vdW-DF-cx predicts that Mg4NiO5 (C2/m) has a magnetic moment of 0.20 μB per atom.
vdW-DF-C09 predicts that silicon on the selenium site in wurtzite MgSe (#186) (1 in every 36 substituted) has a net spin moment of the cell of 2 μB and a largest spin moment on one atom of 1.099 μB.
HSE06 gives a neutral molybdenum vacancy defect in Al₄Ni₂MoNb (#115) (relative to the pure elements, supercell of 32 atoms) (remark: doubtful: it includes the strain energy of another functional's geometry) a formation energy of 0.51 eV.
PBEsol predicts that the (110) surface of USeTe (Pnma) (7.3 Å film) has a density of states within about 0.2 eV of the Fermi level of 2.273 states/eV per atom, a spin polarisation near the Fermi level of 99.96 % and a largest spin moment on one atom of 2.084 μB.
HSE12 gives Al₄CrHf (#51) a calculated band gap of 0.00 eV.
MACE-MPA-0 (machine-learned potential) gives nitrogen on the carbon site (site 4 of 5) in W₂Nb₄C₅ (#5) (1 in every 15 substituted) a substitution energy of -0.64 eV.
PBEsol predicts that gallium on the platinum site in SnCuPdPt (#119) (1 in every 8 substituted) has a density of states within about 0.4 eV of the Fermi level of 0.384 states/eV per atom.
r2SCAN+rVV10 predicts that an atomically thin sheet of SbVS₄ (#12) (2L) has a density of states within about 0.2 eV of the Fermi level of 0.313 states/eV per atom, a spin polarisation near the Fermi level of 78.44 % and a largest spin moment on one atom of 1.597 μB.
HSE06 predicts that the (100) surface of K₅HBr₄ (#139) (9.2 Å thick film) has an electron affinity of 1.29 eV.
AM05 gives nitrogen on the carbon site in Zn₂Ru₂YC (#123) (1 in every 4 substituted) a density of states within about 0.4 eV of the Fermi level of 0.432 states/eV per atom.
SCAN0 predicts that HgMg₃S₄ (#65) has a calculated widest gap near the Fermi level of 1.956 eV and a calculated gap between filled and empty levels of 1.956 eV.
LDA predicts that SnHfO₄ (#13) (remark: doubtful: it includes the strain energy of another functional's geometry) has a formation energy of -2.99 eV per atom.
PBEsol gives ZrHf₂Sc₃N₆ (#12) an elastic Debye temperature of 687.8 K.
PBEsol gives Al₂SiS (#122) a hole mass (harmonic mean over directions) of 0.584 m_e, a shear modulus (Hill average) of 33.01 GPa, a Young's modulus (Hill average) of 85.44 GPa, an elastic constant C11 of 95.68 GPa, an elastic constant C12 of 58.44 GPa and an elastic constant C13 of 52.71 GPa.
r2SCAN gives neutral interstitial carbon in Pd₄Pt₄Fe (#139) (27 atoms per supercell) a density of states within about 0.4 eV of the Fermi level of 0.792 states/eV per atom, a spin polarisation near the Fermi level of -25.11 % and a largest spin moment on one atom of 3.489 μB.
PBEsol predicts that a neutral silicon vacancy defect (next to 1 Co, 3 Ni and 6 Si) in Ni₂CoTi₂Si₁₀ (#166) (45 atoms per supercell) has a density of states within about 0.4 eV of the Fermi level of 0.346 states/eV per atom.
HSE06+D3(BJ) predicts that antimony on the tin site in Sn₂TaHfS₈ (#12) (1 in every 4 substituted) has a density of states within about 0.4 eV of the Fermi level of 0.230 states/eV per atom.
HSE06 gives the (11-20) surface of CaBaAs₂ (#187) (9.5 Å thick film) (remark: doubtful: it includes the strain energy of another functional's geometry) a surface energy of 0.77 J/m².
r2SCAN gives the (100) surface of Ge₂C (#119) (3.5 Å thick film) a mean distance to the nearest neighbour of 2.024 Å, a distance between the film's outermost nuclei of 3.289 Å and a shortest distance between two atoms of 1.859 Å.
SCAN+rVV10 gives PtSbSe (#31) a density of states within about 0.2 eV of the Fermi level of 0.486 states/eV per atom.
HSE06+D3(BJ) gives a neutral S vacancy (site 1 of 2) in Hf3S5Te (P31m) (27-atom cell) a calculated widest gap near the Fermi level of 1.643 eV and a calculated gap between filled and empty levels of 0.000 eV.
r2SCAN+rVV10 predicts that W₃NbSSe₇ (#6) has a lattice constant a of 5.764 Å, a lattice constant b of 3.326 Å and a lattice constant c of 12.94 Å.
PBEsol predicts that AgPd₃Ti₂ (#99) has a density of states within about 0.4 eV of the Fermi level of 0.564 states/eV per atom.
PBEsol predicts that the (100) surface of Mn₂LaGeSi (#107) (4.0 Å thick film) has a density of states within about 0.2 eV of the Fermi level of 0.780 states/eV per atom, a spin polarisation near the Fermi level of -14.16 % and a largest spin moment on one atom of 2.876 μB.
r2SCAN gives phosphorus on the nitrogen site (site 1 of 3) in a sheet of CuB₂C₈N₈ (1 in every 8 substituted) a substitution energy of 1.17 eV.
r2SCAN predicts that the (100) surface of CaSrSi₄ (#119) (6.5 Å thick film) has a mean distance to the nearest neighbour of 2.572 Å, a distance between the film's outermost nuclei of 4.399 Å and a shortest distance between two atoms of 2.307 Å.
HSE06 predicts that W substituting for Mo (site 1 of 4) in NbMo7 (P4/mmm) (1 in 28) has a density of states within about 0.4 eV of the Fermi level of 0.393 states/eV per atom.
SOGGA predicts that silicon on the gallium site in Ga₂Ti₆N (#123) (1 in every 8 substituted) (remark: doubtful: it includes the strain energy of another functional's geometry) has a substitution energy of -0.45 eV.
PBEsol predicts that MgTe (#36) has a bulk modulus of 36 GPa.
r2SCAN predicts that an atomically thin sheet of InGeTe₃ (#162) (4L) (remark: doubtful) has a hole mass (harmonic mean over directions) of 0.258 m_e.
HSEsol gives the (10-11) surface of HfCaO₃ (#148) (9.1 Å thick film) a calculated smallest direct gap of 4.964 eV.
optB86b-vdW predicts that the (11-20) surface of alpha-MoB2 (P6/mmm) (6.0 Å film) has a density of states within about 0.2 eV of the Fermi level of 0.519 states/eV per atom.